Calculated properties

DFT-LDA predicts that Ba1 O2 V1 [R-3m] (remark: not the ground state; doubtful) has a formation energy of -2.23 eV atom⁻¹. SCAN+rVV10 predicts that ordered Ca2CdSb0.5As0.5Bi [Cm] (remark: doubtful: it includes the strain energy of another functional's geometry) has a formation energy of -0.87 eV atom⁻¹. GGA-PBEsol predicts that Ag2 Cu3 Mo3 [Amm2] has a formation energy of 0.41 eV atom⁻¹. SCAN+rVV10 predicts that Cd2 Mg5 O7 [R3m] (remark: doubtful: it includes the strain energy of another functional's geometry) has a formation energy of -2.41 eV atom⁻¹. GGA-PBEsol gives FrRb2Ag3As2 [R-3m] a formation energy of -0.32 eV atom⁻¹. DFT-LDA predicts that Li1 Se2 Y1 [P-3m1] has a formation energy of -1.72 eV atom⁻¹. r2SCAN meta-GGA gives Al2 As1 Ga3 N4 [R3m] a formation energy of -0.77 eV atom⁻¹. r2SCAN meta-GGA gives Al1 N3 Zr4 [Pm-3m] a formation energy of -0.99 eV atom⁻¹. DFT-LDA gives Ni2GeO6 [C2/m] (remark: doubtful: it includes the strain energy of another functional's geometry) a formation energy of -1.27 eV atom⁻¹. r2SCAN+D3(BJ)-ATM predicts that BaTiS3 [R-3c] has a formation energy of -2.00 eV atom⁻¹. GGA-PBEsol predicts that O6 Ru1 Sr2 Zn1 [C2/m] has a formation energy of -1.93 eV atom⁻¹. SCAN gives C5 Nb2 Si3 [P3m1] (remark: doubtful: it includes the strain energy of another functional's geometry) a formation energy of 0.00 eV atom⁻¹. HSE06 hybrid DFT predicts that Ag1 Ga1 S2 [P3m1] (remark: doubtful: it includes the strain energy of another functional's geometry) has a formation energy of -0.46 eV atom⁻¹. As measured, Ag1 Ga1 S2 (I-42d) has a formation enthalpy of -302.8 kJ/mol (298 K, EMF). r2SCAN meta-GGA gives Ni2 Pd1 Pt3 Sb6 [R-3] a formation energy of -0.37 eV atom⁻¹. PET-OMAD-S (machine-learned potential) predicts that ordered CuGaSe0.5S1.5 [C2] has a formation energy of -0.57 eV atom⁻¹. GGA-PBEsol predicts that ordered Al0.25In0.75O [Amm2] has a formation energy of -1.67 eV atom⁻¹. MS-PBEl gives Mo5 Nb1 Ta2 [I4/mmm] (remark: doubtful: it includes the strain energy of another functional's geometry) a formation energy of -0.15 eV atom⁻¹. rev-vdW-DF2 gives Br6 Pd1 Sr1 [R-3m] a formation energy of -1.16 eV atom⁻¹. GGA-PBEsol gives In1 S4 Sb1 [I-4] a formation energy of -0.21 eV atom⁻¹. GGA-PBEsol predicts that Al4 As1 S3 [I4/mmm] has a formation energy of -0.57 eV atom⁻¹. DFT-LDA gives ordered GaTe0.5Se0.5 [P-6m2] a formation energy of -0.39 eV atom⁻¹. DFT-LDA gives Al2 B1 [P-3m1] a formation energy of 0.00 eV atom⁻¹. DFT-LDA predicts that O6 Os2 Sr1 [P-31m] has a formation energy of -1.78 eV atom⁻¹. PET-OMat-S (machine-learned potential) predicts that ordered Cd0.5Hg0.5BeTe2 [P3m1] has a formation energy of -0.24 eV atom⁻¹.